First-principles data

With RPBE//r2SCAN+rVV10, we obtain for an inhibitor layer of bis(dimethylamino)dimethylsilane (bound by SiMe2(NMe2)2 → SiC4H12N* + C2H6N*) on clean TiN(100) (1.78 nm² cell) (remark: r2SCAN+rVV10 missed its lab check on layers' densities and losses) a reaction energy per added molecule (from 0 to 0.6 per nm²) of 1.01 eV, a reaction energy per added molecule (from 0.6 to 1.1 per nm²) of 1.01 eV and a reaction energy per added molecule (from 1.1 to 1.7 per nm²) of 4.79 eV. Calculations on Sc_Ta in α-tantalum with RPBE (remark: the same calculation in PBEsol missed its lab check) yield an isotropic principal value of the elastic dipole (positive if it expands the crystal) of 4.4 eV. With ωB97M-V//ωB97X-D3(BJ), we obtain for the gas-phase dissociative ionization e⁻ + HfCp(NMe2)3 → Hf(NMe2)3⁺ + Cp + 2 e⁻ (remark: not checked against measurements) a thermochemical threshold energy at 0 K of 9.69 eV. Calculations on the reaction H(g) + Br* → HBr(g) (abstraction by a radical) at a surface Si atom on Br-terminated Si(111) (1.15 nm² cell) with r2SCAN+rVV10 (remark: this method missed its lab check on barriers; a structure isn't fully relaxed; its electronic state is in doubt) yield an activation barrier (from the adsorbed state) of 0.03 eV, a transition-state energy (relative to the separated reactants) of -0.41 eV and a reverse barrier (from the adsorbed products) of 0.31 eV. With r2SCAN+rVV10 on rescaled rev-vdW-DF2 geometries, we obtain for outward diffusion of C at the stepped Mo(321) surface (1.8 C atoms/nm², from its most stable site up to 2.15 Å deep to that on the surface) an overall barrier (without zero-point energy) of 1.06 eV. With harmonic transition-state theory on optB88-vdW//rev-vdW-DF2, we obtain for dissociation of adsorbed cyclo[C(CH2)CCHCHCH] into cyclo[C(CH)CCHCHCH]* and H* on Al/Sc-terminated Al3Sc(111) (remark: the same calculation in rev-vdW-DF2 missed its lab check on barriers) a log10 of the forward rate constant in s⁻¹ (200 °C) of 3.6, a log10 of the forward rate constant in s⁻¹ (300 °C) of 5.3, a log10 of the forward rate constant in s⁻¹ (400 °C) of 6.5 and a log10 of the backward rate constant in s⁻¹ (300 °C, per site at unit coverages) of 3.9. With HSE06, we obtain for Ge on Si's site next to interstitial O in alpha-quartz SiO2 (space group P3221) (charge +1, spin 1/2, about C1 symmetry, nucleus: O with 1 O at 1.31 Å and 1 Ge at 1.93 Å, part of the defect and with the most spin) a principal ¹⁷O hyperfine value (smallest in size) of 40.6 MHz, a principal ¹⁷O hyperfine value (middle in size) of 44.8 MHz, a principal ¹⁷O hyperfine value (largest in size) of -228 MHz and a core-polarization part of the isotropic ¹⁷O hyperfine coupling of 74.6 MHz. With ωB97X-D3(BJ), we obtain for the gas-phase ligand exchange SiH3N(CH3)2 + SiH3N(CH3)2 → SiH2(N(CH3)2)2 + SiH4 a Si-N distance (new bond in the first product) of 1.71 Å, a Si-N Mayer bond order (new bond in the first product) of 1.12, a Hirshfeld charge on the Si in the first product of 0.38 e, a Si-H distance (new bond in the second product) of 1.48 Å, a Si-H Mayer bond order (new bond in the second product) of 0.96 and a Hirshfeld charge on the Si in the second product of 0.29 e. Calculations on YPtAl (space group Pnma) (r2SCAN structure, axes b < a < c) with PBEsol + Boltzmann transport with a constant mean free path (remark: the same calculation in r2SCAN missed its lab check; the mean Hall coefficient's sign depends on the scattering that is assumed) yield an ordinary weak-field Hall coefficient at 295 K (negative if electron-like) (field along a) of 0.257 ×10⁻¹⁰ m³/C, an ordinary weak-field Hall coefficient at 295 K (negative if electron-like) (field along b) of -2.75 ×10⁻¹⁰ m³/C, an ordinary weak-field Hall coefficient at 295 K (negative if electron-like) (field along c) of 1.53 ×10⁻¹⁰ m³/C and an ordinary weak-field Hall coefficient at 295 K (negative if electron-like) (averaged over directions) of -0.321 ×10⁻¹⁰ m³/C. With r2SCAN, we obtain for amorphous indium gallium zinc oxide (In:Ga:Zn = 1:4:1 in atomic ratio) with interstitial oxygen (at a site where it rests at charge 0 as a peroxide ion, with O bonded to Ga at 1.96 Å, In at 2.28 Å, and O bonded to Ga at 1.97 Å, Ga at 2.11 Å) (remark: a learned potential made the glass; not checked against measurements, and a related check on crystals missed; a single hole may be bound too weakly; one site in one model) a transition level below conduction band (0/-1) of 0.35 eV, a transition level below conduction band (-1/-2) of 1.30 eV, a transition level above valence band (0/-1) of 1.33 eV and a transition level above valence band (-1/-2) of 0.39 eV. Calculations on the reaction CHNH* → HCN* + H* on Si-terminated TaSi2(10-12) with RPBE//rev-vdW-DF2 (remark: the surface itself rearranges) yield an activation barrier from the adsorbed reactant of 1.13 eV. Calculations on O solute at the fcc Cu Σ3 (111)[1-10] STGB (coherent twin) (1.51 solute atoms per nm²) with RPBE (remark: the same calculation in r2SCAN missed its lab check) yield a segregation energy from its most stable site in bulk Cu (negative if bound) (most stable site) of -0.08 eV. Calculations on Ge–Si bond scission in GeH2(SiH3)-SiH3, a molecular model of SiGe, via acidic hydrolysis with H3O⁺ in water (3 further explicit waters, etchant at 1 mol/L, direct path with no adduct) with r2SCAN-D4/SMD//B3LYP-D4 (remark: this method missed its lab check; ωB97M-V's barriers for Ge and SiGe are far above those from measured etch rates) yield a Gibbs energy barrier at 25 °C (largest rise from the reactants or any minimum reached first) of 190.6 kJ/mol and a log10 of the Eyring rate per bond in s⁻¹ (25 °C, 1 mol/L of etchant) of -20.6. With CCSD(T)//ωB97X-D3(BJ), we obtain for the gas-phase dissociative ionization e⁻ + WHF → WF + H⁺ + 2 e⁻ (remark: not checked against measurements) a thermochemical threshold energy at 0 K of 16.66 eV. Calculations on gaseous RuH(CH3)(tmm)(CO)2 (tmm: trimethylenemethane) with ωB97M-V//ωB97X-D3(BJ) (remark: a species has a lower, rearranged form) yield an energy of the triplet relative to the singlet of 19.2 kJ/mol. With r2SCAN, we obtain for cobalt disilicide (space group Fm-3m, No. 225) (fluorite-type structure, in compression along [111], other stresses relaxed) (remark: past the first instability in r2SCAN) a volume change (at 8% compressive strain) of -3.8 %, a volume change (at 10% compressive strain) of -4.8 %, a volume change (at 12% compressive strain) of -5.8 %, a volume change (at 14% compressive strain) of -7.1 %, a volume change (at 16% compressive strain) of -8.2 % and a volume change (at 18% compressive strain) of -8.8 %. With RPBE//rev-vdW-DF2, we obtain for the reaction Ru(EtCp)(dmpd)* + O* → Ru(dmpd)* + cyclo[C(CH2CH3)(O)CHCHCHCH]* on Ru(0001) precovered with 5.0 O per nm² (1.59 nm² cell, dmpd: 2,4-dimethylpentadienyl) (remark: a lower path, on which other bonds change too, may exist; DFT didn't follow the whole path; the clean surface's cell may differ in width; the clean surface's value is doubtful; it binds differently on the clean surface) an energy of the transition state less that on the clean surface, both relative to the gas of -0.61 eV. Calculations on LaCuPb (space group P6_3/mmc, No. 194) (r2SCAN structure) with HSE06 yield a ballistic conductance per area (across the (0001) plane) of 0.0905 ×10¹⁵ S/m², a ballistic conductance per area (across the (10-10) plane) of 0.139 ×10¹⁵ S/m², a ballistic conductance per area (across the (11-20) plane) of 0.144 ×10¹⁵ S/m² and a ballistic conductance per area (across the (10-11) plane) of 0.137 ×10¹⁵ S/m². Calculations on an O atom (bonded to 2 In and 1 Ga; 3.10 Å from the defect) at an O vacancy holding two H (charge +2; as one H on metal and a hydroxyl; the missing O was bonded to 3 In and 1 Zn; nearest metals In at 1.8 Å, Zn at 2.0 Å, In at 2.4 Å, In at 2.6 Å and Ga at 3.5 Å) in InGaZnO4 in the amorphous phase with HSE06 on r2SCAN geometries (remark: such values missed their lab check; a learned potential made the glass; includes a lasting rearrangement of the glass) yield a quadrupole coupling C_Q of ¹⁷O of 6.07 MHz. With transition-state theory on optB88-vdW//r2SCAN+rVV10, we obtain for Hf(NO3)4 adsorbed on a-Al2O3 slab with 7.2 surface OH per nm² (1.11 nm² cell, gas at 10 Pa) (remark: not checked against measurements; includes a surface proton's move; one patch of a glass that a learned potential made; the slab has a lower form) a log10 of the equilibrium fractional coverage by the intact molecule, ignoring reactions (250 °C) of 0.0. Calculations on an O atom (bonded to 2 In and 1 Zn; 3.81 Å from the defect) at an O vacancy holding two H (charge +2; as one H on metal and a hydroxyl; the missing O was bonded to 3 In and 1 Zn; nearest metals Zn at 1.8 Å, In at 2.1 Å, In at 2.4 Å, In at 2.4 Å and Ga at 3.8 Å) in a-InGaZnO (In:Ga:Zn = 2:1:1) with r2SCAN (remark: not checked against measurements; a learned potential made the glass; without the cell's charged background, about 0.2 eV higher per unit of positive charge; with the core hole its sign may differ) yield an initial-state O 1s binding-energy shift (relative to its element's mean in the defect-free film) of -0.07 eV and an initial-state O 1s binding-energy shift (relative to the same atom without the defect) of 0.27 eV. With ωB97M-V//PBE0-D3(BJ), we obtain for the gas-phase reaction LaPh3 → LaPh2 + Ph (remark: not checked against measurements) a bond dissociation enthalpy at 298 K of 334.4 kJ/mol, a Gibbs energy of reaction at 298 K and 1 bar of 285 kJ/mol, a Gibbs energy of reaction at 500 K and 1 bar of 248 kJ/mol and a Gibbs energy of reaction at 700 K and 1 bar of 212 kJ/mol. With HSE06+rVV10 on r2SCAN+rVV10 geometries, we obtain for one Zr atom on free-standing monolayer 1H-MoS2 with two neighbouring S vacancies in the upper face (remark: the same calculation in r2SCAN+rVV10 missed its lab check) a binding energy (at its deepest site, against the free atom, positive if bound) of 7.30 eV, an energy relative to the free atom (at the transition state for passing through) of -3.23 eV, an energy relative to an adatom on the pristine sheet (at its deepest site) of -4.17 eV and an energy relative to an adatom on the pristine sheet (at the transition state for passing through) of -0.10 eV. Calculations on GaN (P63mc) with Si on 6.25% of the Ga sites (2.7×10²¹ cm⁻³) (periodic array of neutral dopants, at the undoped r2SCAN lattice, no spin-orbit coupling) with LAK on r2SCAN geometries (remark: not checked against measurements) yield a shift on doping of the lowest level into which the valence band edge splits of -0.727 eV, a spectral weight of the lowest level into which the valence band edge splits of 7 %, a shift on doping of the second-lowest level into which the valence band edge splits of -0.073 eV and a spectral weight of the second-lowest level into which the valence band edge splits of 83 %.